* tetragonal InGaAs₂ [I4̄2m], neutral Ga-site vacancy (VGa) (site 2 of 2), relative to the pure elements, supercell of 32 atoms: PET-MAD-S 1.6 (machine-learned potential) formation enthalpy 3.58 eV